DFT results

DFT-PBEsol predicts that Zr2InC MAX phase [P63/mmc] has a formation energy per atom of -0.78 eV/atom.
r2SCAN+rVV10 predicts that lithium hydroxide (LiOH) [P4/nmm] has a formation energy per atom of -1.66 eV/atom. When it is measured, the formation enthalpy is -484.9 kJ/mol (tetragonal, 298 K).
DFT (r2SCAN) predicts that CaCo2As2 [I4/mmm] has a formation energy per atom of -0.60 eV/atom.
optB86b-vdW predicts that CsSi2 [P-3m1] has a formation energy per atom of -0.03 eV/atom.
DFT (r2SCAN) predicts that LaThSbSiO4 [Pbcm] has a formation energy per atom of -2.99 eV/atom.
DFT (r2SCAN) gives DyPaNi2B8 [I4/mmm] a formation energy per atom of -0.64 eV/atom.
r2SCAN+U predicts that MoBO3 [Cmcm] has a formation energy per atom of -2.33 eV/atom.
DFT (r2SCAN) predicts that Cs4Sn2Br3Cl9 [P4mm] has a formation energy per atom of -1.71 eV/atom.
r2SCAN+rVV10 predicts that Bi2BeB2O7 [P-421m] has a formation energy per atom of -2.18 eV/atom.
r2SCAN+D4 gives Pt5AlI2 [I4/mmm] a formation energy per atom of -0.30 eV/atom.
r2SCANh gives rutile TiO2 [P42/mnm] a formation energy per atom of -3.35 eV/atom. As measured, it has a formation enthalpy of -218 kcal/mol, or -3.151 eV/atom (rutile, 298 K).
r2SCAN+U predicts that CdNpO4 [Cmmm] has a formation energy per atom of -2.42 eV/atom.
r2SCAN+rVV10 gives Ba4Bi3HgO12 [P4/m] a formation energy per atom of -1.95 eV/atom.
DFT (r2SCAN) gives Pd2Cu3 [P4/m] a formation energy per atom of -0.12 eV/atom.
DFT-PBEsol predicts that Ni3ZnInGa [P-6m2] has a formation energy per atom of -0.26 eV/atom.
DFT (r2SCAN) predicts that YHfOF5 [Pmc21] has a formation energy per atom of -4.14 eV/atom.
r2SCAN+rVV10 gives AgInS2 [R-3m] a formation energy per atom of -0.52 eV/atom.
r2SCAN+rVV10 predicts that Zn4Sb2Te3 [I41/amd] has a formation energy per atom of -0.36 eV/atom.
DFT (r2SCAN) gives Be5O5H [Cm] a formation energy per atom of -2.56 eV/atom.
r2SCAN+rVV10 predicts that Cs3As9P2 [Pbcn] has a formation energy per atom of -0.34 eV/atom.
r2SCAN+U predicts that NaCu3Hf2O6 [P63/mcm] has a formation energy per atom of -2.38 eV/atom.
r2SCAN+rVV10 predicts that Cs3BiSe3 [P213] has a formation energy per atom of -1.15 eV/atom.
r2SCAN+rVV10 gives rock-salt calcium polonide a formation energy per atom of -1.63 eV/atom.
r2SCAN+rVV10 gives RbSr10SnSb9 [Cc] a formation energy per atom of -1.14 eV/atom.